Calculated properties

At the r²SCAN+rVV10 level, CF2 adsorbed on AlN(10-10) with one OH on each top Al and one H on each top N (molecular adsorbate, areal density 1.08 nm⁻²) (remark: the surface is metastable, as it has a lower form; at best metastable, as a reacted form is lower in r2SCAN+rVV10) shows a shortest bond from adsorbate C to surface O of 1.54 Å, a shortest hydrogen bond (N-H···F, from the surface's H to the acceptor) of 1.95 Å and a largest change in C-F bond length on adsorption of 0.109 Å.